amorphous InGaZnO4, O atom (bonded to 3 In, 1 Ga and 1 Zn; to 3 In and 1 Ga without the defect; 2.79 Å from the defect) at an O vacancy (charge 0; the missing O was bonded to 1 In and 3 Zn; nearest metals Zn at 1.6 Å, In at 1.7 Å, Zn at 1.8 Å, Zn at 2.8 Å and Zn at 3.3 Å); r²SCAN (remark: such values missed their lab check; a learned potential made the glass; includes a lasting rearrangement of the glass); ¹⁷O C_Q -2.90 MHz; asymmetry parameter of the nuclear quadrupole interaction 0.37